Task: estimate the r2SCAN+D4 result for Ag1 Cl5 Li4 (R3m, #160) (+2% [1-100] uniaxial strain, lateral dimensions fixed).
Answer: calculated direct band gap 3.200 eV